Simulation summary

a free-standing (001) film of 6 cation layers cut from polar orthorhombic (Pca21) ZrO2, polar axis c, 1×2 cell, with 2 × (OH⁻ added on the positive face and H⁺ added on the negative face), doped with 2 Ga for Zr and 1 O vacancy per 53 Å² cell, dopants in the outermost cation layer at the polarization's negative face; r2SCAN+rVV10 (remark: not checked against measurements); mean effective coordination number of Ga: 3.95; mean bond length of Ga: 1.867 Å; mean Bader charge of Ga: 1.89 e; shortest distance from Ga to Ga: 4.07 Å; shortest distance from Ga to O vacancy: 2.46 Å; mean change in the bond vectors far from the dopants: 0.01 Å
CoH(PF3)4/(CH3)2NNH2 thermal ALD process for Co on Co(0001), doses: 10 Pa for 2 s then 100 Pa for 10 s, with 5 s purges; a mean-field microkinetic model on rev-vdW-DF2 (worse than guessing on published processes) (remark: this model missed its lab check; saturation is unsure, as dense layers rebuild the surface; no growth of Co, with solid C favoured; that may be false, as this functional puts deposition too far uphill); net Co growth per cycle (100 °C): 0.00 atoms/nm²; net Co growth per cycle (200 °C): 0.00 atoms/nm²